Calculated properties

Q: What does DFT-PBEsol give for monoclinic Zn2GeSiN4 in Pc, No. 7?
A: The theoretical E_g is 2.68 eV.